Calculated properties

Compound  Symmetry  Functional  Result
Y4CaSrS8  R3m  HSE06  calculated smallest direct gap 3.51 eV; calculated band gap including spin-orbit coupling 3.46 eV
DyCr2Ge2  I4/mmm  r2SCAN  average Bader volume per Dy atom 17.1 Å³; average Bader volume per Cr atom 13.9 Å³; average Bader volume per Ge atom 22.4 Å³
Ga27As26N  P1  r2SCAN  average net Bader charge per Ga atom 0.79 e; average net Bader charge per As atom -0.77 e; average net Bader charge per N atom -1.51 e
WMg2AgO6  P1  r2SCAN  average Bader volume per Ag atom 15.1 Å³; average Bader volume per Mg atom 4.8 Å³; average Bader volume per W atom 8.8 Å³; average Bader volume per O atom 13.4 Å³